DFT results

According to MACE-MPA-0 (machine-learned potential), ZrSiC₂ (101̄0) (space group No. 186) (14.6-Å-thick slab) (remark: doubtful: the cells may differ in a second way, such as a distortion that only some of them made, so their differences needn't come from the stated change) has a surface energy of 0.66 J/m2.